Q: What does LDA give for fluorite-type nickel disilicide (-2.4% axial strain along [001] at fixed cross-section) (remark: without LO-TO splitting)?
A: The highest-frequency Γ mode without LO–TO splitting is 368 1/cm.

Task: estimate the PET-OMat-S (machine-learned potential) result for PtPdSnSi (platinum palladium tin silicide) (Pmc2_1) (remark: without LO-TO splitting).
Answer: highest-frequency Γ mode without LO–TO splitting 353 1/cm